{"compound": "Ni3Pt", "space_group": "Imm2", "method": "r2SCAN", "site moments (Pt) [μB]": 0.34}
{"compound": "Ba2MnUO6", "space_group": "Fm-3m", "method": "r2SCAN+U", "site moments (Mn) [μB]": 4.16, "site moments (U) [μB]": 0.22}